{"compound": "gaseous HfCl4(OH2)⁺", "system": "doublet, cation of: aquatetrachlorohafnium", "method": "ωB97X-D3(BJ)", "maximum Cl-Hf-O angle [deg]": 146}